Calculated properties

Kr + Pd system (two neutral atoms in free space), pair energy minus the sum of the isolated-atom energies, lowest state found | scalar-relativistic MP2 (remark: not checked against measurements) | interaction energy (0.45 Å apart): 3398.1 eV | interaction energy (0.5 Å apart): 2429.6 eV | interaction energy (0.6 Å apart): 1350.7 eV | interaction energy (0.7 Å apart): 811.4 eV | interaction energy (0.8 Å apart): 499.9 eV | interaction energy (0.9 Å apart): 306.1 eV
gas-phase reaction CH3CHCHCCH → CH3CHCCCH + H | rev-vdW-DF2//PBE0-D3(BJ) (remark: not checked against measurements) | reaction enthalpy at 298 K: 400.3 kJ/mol
first intermediate in the aqueous oxidation of the Si-Si bond of Si(OH)3-SiH3 (a cluster model of silicon) by H2O2, 3 further explicit waters, etchant at 1 mol/L, multistep oxidation; at this point: adduct | ωB97M-V/SMD//B3LYP-D4 | Si-Si Wiberg bond order (bond to the leaving group): 0.84 | intrinsic atomic orbital charge on the central Si: 1.52 e | intrinsic atomic orbital charge on the leaving Si: 0.27 e
*SiCl$_{3}$F → *SiCl$_{3}$ + *F on TaSi$_{2}$(10$\bar{1}$2) (Si-terminated) | r²SCAN+rVV10//rev-vdW-DF2 (remark: the same calculation in rev-vdW-DF2 missed its lab check; the saddle is mainly another motion than the bond's breaking) | activation barrier from the adsorbed reactant: 0.68 eV | energy of the transition state relative to the gas-phase reactant: 0.28 eV